Simulation summary

We ran DFT-r2SCAN on ordered In0.125Ga0.625Al0.25P0.25As0.75 in Fmm2 (-3% biaxial strain parallel to (001)) and found that its calculated Eg^dir is 1.357 eV.
We ran DFT-HSE06 on platinum(II) bromide (PtBr2) in Pa-3 and found that its atomic volume is 22.4 Å³/atom.
We ran optB86b-vdW on NiCu in Pm-3m and found that its calculated energy band gap is 0.00 eV.
We ran HSE06+D3(BJ) on C13H6F4O4Se in P212121 and found that its calculated Eg^dir is 3.639 eV, its Voigt–Reuss–Hill shear modulus is 4.04 GPa, its E_Hill is 10.61 GPa and its Poisson's ratio (Hill) is 0.312.
We ran DFT-r2SCAN on ZrPt2Si2 in I4/mmm (remark: without LO-TO splitting) and found that its ω_max(Γ) is 539 cm-1.
We ran SCAN on LiAlSe2 in I-42d (-0.8% uniaxial strain along [100]) and found that its effective mass of electrons is 0.40 mₑ.
We ran PET-OMAD-S (machine-learned potential) on RuNiCu in Imm2 (+0.8% uniaxial deformation along [010]) and found that its energy relative to the unstrained structure is 0.311 meV atom⁻¹ and its σ (uniaxial, tension positive) is 1.046 GPa.
We ran DFT-r2SCAN on Ti6CoPd in I4/mmm and found that its density ρ is 6.030 g/cm³, its average nearest-neighbour interatomic distance is 2.690 Å, its unit-cell parameter a is 4.313 Å, its unit cell dimension c is 13.40 Å and its mean Pd-site bond distance (CN = 8) is 2.655 Å.
We ran optB88-vdW on C3H6N10O3 in P1 (4 GPa) and found that its mh* (harmonic average over directions) is 1.799 mₑ.
We ran DFT (LDA) on V2MoGe2 in P4/mbm (under biaxial strain of +2% in the (110) plane, other dimensions fixed) and found that its D(E) averaged from about 0.2 eV below to about 0.2 eV above EF is 0.968 states/eV per atom.
When Fe2NiPb in P4/mmm is calculated with DFT (LDA), the calculated energy band gap is 0.00 eV.
When Ag6Cu in C2/m is calculated with PET-MAD-S 1.6 (machine-learned potential), the bulk modulus is 91 GPa.
When Co2C in P-31m (on the lattice of Co2N) is calculated with DFT-r2SCAN, the calculated energy band gap is 0.00 eV.
We ran DFT-HSE06 on ordered Mg0.25Cd0.75Te in Pm-3m and found that its heat of formation is -0.53 eV atom⁻¹.
We ran r2SCAN+D3(BJ) on HfTaW6S12Se4 in Imm2 and found that its D(E) averaged from about 0.4 eV below to about 0.4 eV above EF is 0.170 states/eV per atom.
When PbSiP2 in I-42d is calculated with DFT-HSE06, the calculated Eg^dir is 0.804 eV.